First-principles data

formula & method & remark & thermodynamic energy threshold E$_{thr}$ at 0 K [eV] \\
\hline
gas-phase dissociative ionization e⁻ + Zr(MeCp)2Me → Zr(MeCp)Me⁺ + MeCp + 2 e⁻ & r²SCAN-D4//ωB97X-D3(BJ) & not checked against measurements & 10.06 \\
dissociative ionization of gas-phase CFCl$_3$ by electron impact to give CFCl$_2$⁺ + Cl + 2e⁻ & CCSD(T)//ωB97X-D3(BJ) & - & 11.39 \\